First-principles data

- La2CdRhO6 in P21/c: r²SCAN electrons per atom (filled shells, Rh 4d) 6.9, band centre from the valence band top (filled shells, Rh 4d) -3.31 eV, electrons per atom (filled shells, O 2p) 4.9, band centre from the valence band top (filled shells, O 2p) -3.12 eV
- Y2CuSi in Amm2: r²SCAN mean interband ε2 from 800 to 2500 nm 27
- Ca$_{3}$La$_{3}$Ge$_{4}$ in Amm2: r²SCAN mean Bader basin volume (Ca) 16.3 Å³, mean Bader basin volume (La) 30.6 Å³, mean Bader basin volume (Ge) 34.5 Å³
- Cs₃Pm₂ErTe₆ in C2/m: r2SCAN+rVV10 (remark: 4f levels left out) energy above hull 2 meV/atom, density 5.65 g/cm³, formation energy with spin-orbit coupling -1.655 eV/atom
- Sr$_{3}$Zn$_{4}$Al$_{2}$ in C2/m: r²SCAN states at the Fermi level per eV per atom of its element (Sr 4d) 0.64, states at the Fermi level per eV per atom of its element (Zn 3d) 0.008, states at the Fermi level per eV per atom of its element (Al 3p) 0.67
- Ba$_{6}$Zn$_{2}$Ga in Immm: r²SCAN nearest neighbours (Zn–Zn) 2.45 Å, nearest neighbours (Ba–Zn) 3.44 Å, nearest neighbours (Ba–Ga) 3.55 Å
- Rb$_{2}$MnGeS$_{4}$ in Fddd: r2SCAN+rVV10 nearest neighbours (Ge–S) 2.22 Å, nearest neighbours (Mn–S) 2.39 Å, nearest neighbours (Rb–S) 3.47 Å
- SrPTe3 in P21/c: r2SCAN+rVV10 electron density of states mass 2.0 m_e, effective density of conduction states at 300 K 7.1e+19 per cm³, distance to the next conduction band 0.00 eV, hole mass 1.3 m_e, hole density of states mass 4.0 m_e, effective density of valence states at 300 K 2e+20 per cm³